Calculated properties

Task: estimate the BEEF-vdW result for TiPd$_{2}$Zn$_{3}$(110) surface (No. 99) (9.0 Å thick film) (remark: doubtful: it includes the strain energy of another functional's geometry).
Answer: surface energy 1.1 J/m2

Q: What does hybrid DFT (HSE06) give for Sr$_{2}$CeIrO$_{6}$(010) surface (No. 14) (8.8 Å thick film) (remark: doubtful: it includes the strain energy of another functional's geometry)?
A: The surface energy is 1.2 J/m2.

Q: What does DFT-PBEsol give for HfNb$_{5}$C$_{4}$(100) surface (No. 12) (6.6 Å thick film)?
A: The surface energy is 2.4 J/m2.

Q: What does AM05 give for Hf$_{3}$Pd$_{2}$In$_{3}$(10$\bar{1}$0) surface (No. 189) (12.9 Å thick film) (remark: doubtful: it includes the strain energy of another functional's geometry)?
A: The surface energy is 1.9 J/m2.

Q: What does CHGNet 0.3.0 (machine-learned potential) give for the (100) surface of NiFe (P4/nmm) (7.3 Å film)?
A: The surface energy is 1.7 J/m2.

Q: What does DFT (r2SCAN) give for AuCu(11$\bar{2}$0) surface (No. 166) (12.7 Å thick film)?
A: The surface energy is 1.3 J/m2.

Q: What does DFT-PBEsol give for the (001) surface of γ-MnO2 (C2/m) (6.0 Å film) (remark: not the ground state)?
A: The surface energy is 0.8 J/m2.

Q: What does DFT-PBEsol give for Cd$_{4}$ZnS$_{4}$Se(010) surface (No. 44) (6.1 Å thick film)?
A: The surface energy is 0.5 J/m2.

Q: What does PBEsol+D3(BJ) give for Au$_{3}$Sb$_{2}$(11$\bar{2}$0) surface (No. 164) (9.9 Å thick film) (remark: doubtful: it includes the strain energy of another functional's geometry)?
A: The surface energy is 1.3 J/m2.

Task: estimate the WC result for CoPTe(110) surface (No. 14) (12.2 Å thick film) (remark: doubtful: it includes the strain energy of another functional's geometry).
Answer: surface energy 1.3 J/m2

Task: estimate the DFT-PBEsol result for BaSrIrGa(11$\bar{2}$0) surface (No. 160) (4.3 Å thick film).
Answer: surface energy 0.6 J/m2

Task: estimate the DFT (LDA) result for Ti$_{3}$Ni$_{3}$GeSi$_{2}$(10$\bar{1}$0) surface (No. 189) (5.3 Å thick film) (remark: doubtful: it includes the strain energy of another functional's geometry).
Answer: surface energy 3.1 J/m2

Q: What does DFT (LDA) give for MgNi$_{3}$(10$\bar{1}$0) surface (No. 194) (8.9 Å thick film) (remark: doubtful: it includes the strain energy of another functional's geometry)?
A: The surface energy is 1.7 J/m2.

Task: estimate the DFT-PBEsol result for PdAuIn$_{4}$(101) surface (No. 123) (7.4 Å thick film).
Answer: surface energy 0.8 J/m2

Q: What does sX-LDA give for Ba$_{2}$Sr$_{2}$P$_{2}$O(100) surface (No. 139) (9.6 Å thick film) (remark: doubtful: it includes the strain energy of another functional's geometry)?
A: The surface energy is 0.8 J/m2.

Task: estimate the SevenNet-l3i5 (machine-learned potential) result for Ti$_{6}$In$_{2}$O(111) surface (No. 225) (9.5 Å thick film).
Answer: surface energy 1.4 J/m2

Q: What does hybrid DFT (HSE06) give for BaInP(100) surface (No. 62) (3.8 Å thick film) (remark: doubtful: it includes the strain energy of another functional's geometry)?
A: The surface energy is 0.5 J/m2.

Q: What does BEEF-vdW give for ordered Mg$_{0.5}$Zn$_{0.5}$O(100) surface (No. 33) (11.3 Å thick film) (remark: doubtful: it includes the strain energy of another functional's geometry)?
A: The surface energy is 1.2 J/m2.

Task: estimate the DFT (r2SCAN) result for SrCuSF(100) surface (No. 129) (9.7 Å thick film).
Answer: surface energy 0.7 J/m2

Task: estimate the r²SCAN+rVV10 result for Ni$_{6}$Zn$_{2}$C(111) surface (No. 225) (4.2 Å thick film).
Answer: surface energy 2.4 J/m2

Q: What does HSE03 give for the (001) surface of Ta2Mn (I4/mmm) (9.7 Å film) (remark: doubtful: it includes the strain energy of another functional's geometry)?
A: The surface energy is 3.4 J/m2.

Q: What does MACE-MPA-0 (machine-learned potential) give for Mg$_{8}$Au$_{3}$Sn$_{2}$(010) surface (No. 65) (13.7 Å thick film)?
A: The surface energy is 0.6 J/m2.

Task: estimate the DFT (r2SCAN) result for MnCoPt$_{2}$Ni$_{2}$(001) surface (No. 10) (12.7 Å thick film).
Answer: surface energy 1.4 J/m2

Q: What does DFT (r2SCAN) give for ordered GaP$_{0.2}$As$_{0.8}$(100) surface (No. 119) (6.0 Å thick film)?
A: The surface energy is 0.8 J/m2.